compound & symmetry & theory & mean electron effective mass [m_e] \\
\hline
InAlSb2 & R3m & r²SCAN & 0.06 \\